Calculated properties

TaNb2N3 (space group C2/m)
functional: SevenNet-l3i5 (machine-learned potential)
volume per atom: 11.1 Å³/atom